Computed values

compound  space group  system  theory  result
CaLaPdCu  No. 38  lanthanum-site barium, substituted fraction x = 1/6  PBEsol  density of states within about 0.4 eV of the Fermi energy 0.661 states/eV per atom
ZrNiGe2  P4/nmm  -  LDA  density of states within about 0.4 eV of the Fermi energy 0.649 states/eV per atom
MnPt14Pd  No. 123  -  BEEF-vdW  density of states within about 0.4 eV of the Fermi energy 1.327 states/eV per atom; spin polarization near EF 7.01 %; maximum local spin moment 3.760 μB
Sr3RhN3  No. 176  -  r2SCAN+SOC  density of states within about 0.4 eV of the Fermi energy 0.563 states/eV per atom